At the DFT (PBEsol) level, monoclinic As1 Ca2 H2 P1 Zn2 in Cm, no. 8 shows an energy of mixing from CaZnPH and CaZnAsH in the P63mc structure of 1.911 meV/atom.